Computed values

[scalar-relativistic r2SCAN] pair of neutral Ne and Cd atoms in vacuum, lowest electronic state found, spin-unrestricted: net number of unpaired spins (0.5 Å apart) = 2, net number of unpaired spins (0.6 Å apart) = 2, net number of unpaired spins (0.7 Å apart) = 2, net number of unpaired spins (0.8 Å apart) = 2, net number of unpaired spins (0.9 Å apart) = 2, net number of unpaired spins (1 Å apart) = 2
[scalar-relativistic Hartree-Fock] pair of neutral Rh and La atoms in vacuum, lowest electronic state found, spin-unrestricted (remark: unlike r2SCAN's): net number of unpaired spins (0.7 Å apart) = 4, net number of unpaired spins (0.8 Å apart) = 4, net number of unpaired spins (0.9 Å apart) = 2
[scalar-relativistic r2SCAN] pair of neutral Sc and Sb atoms in vacuum, lowest electronic state found, spin-unrestricted: net number of unpaired spins (1.2 Å apart) = 2, net number of unpaired spins (1.3 Å apart) = 2, net number of unpaired spins (1.4 Å apart) = 2, net number of unpaired spins (1.5 Å apart) = 2, net number of unpaired spins (2 Å apart) = 0.00, net number of unpaired spins (2.2 Å apart) = 0.00
[scalar-relativistic CCSD(T)] an isolated pair of neutral As and Nb atoms, lowest electronic state found, spin-unrestricted (remark: unlike r2SCAN's): net number of unpaired spins (1.1 Å apart) = 0.00
[scalar-relativistic r2SCAN] an isolated pair of neutral Al and Cu atoms, lowest electronic state found, spin-unrestricted: net number of unpaired spins (2 Å apart) = 0.00
[scalar-relativistic Hartree-Fock] pair of neutral Ne and Hf atoms in vacuum, lowest electronic state found, spin-unrestricted (remark: unlike r2SCAN's): net number of unpaired spins (0.8 Å apart) = 4, net number of unpaired spins (0.9 Å apart) = 4, net number of unpaired spins (1 Å apart) = 2, net number of unpaired spins (1.1 Å apart) = 2, net number of unpaired spins (1.2 Å apart) = 2, net number of unpaired spins (1.3 Å apart) = 2
[scalar-relativistic LDA] free, non-ionized rhodium atom, lowest spin-unrestricted state found: net number of unpaired spins = 1
[scalar-relativistic r2SCAN] free pair of neutral hafnium atoms, lowest electronic state found, spin-unrestricted: net number of unpaired spins (1.1 Å apart) = 2, net number of unpaired spins (1.2 Å apart) = 2, net number of unpaired spins (1.3 Å apart) = 2, net number of unpaired spins (1.8 Å apart) = 2, net number of unpaired spins (2 Å apart) = 2, net number of unpaired spins (2.2 Å apart) = 2